According to rev-vdW-DF2, SiH2Cl2(a) → SiH2Cl(a) + Cl(a) on the Mo(110) facet (remark: this method missed its lab check; it probably has a faster way to split) has a forward activation barrier from the adsorbed reactant of 0.01 eV and a transition-state level on the energy profile, with the gas-phase reactant as zero of -2.56 eV.
At the rev-vdW-DF2 level, the reaction cyclo[C(C(CH3)2)CHCHC(CH3)(O)CHCH]* → cyclo[C(C(CH2)(CH3))CHCHC(CH3)(O)CHCH]* + H* on Ru(10-11) (remark: this method missed its lab check) shows a forward activation barrier from the adsorbed reactant of 0.40 eV.
At the r²SCAN+rVV10//rev-vdW-DF2 level, the reaction cyclo[CCCH2CHCHCHCH2CH]* → cyclo[CCCH2CHCHCCH2CH]* + H* on Rh(111) (remark: the same calculation in rev-vdW-DF2 missed its lab check; the slab's lower magnetic state isn't used) shows a forward activation barrier from the adsorbed reactant of 0.59 eV.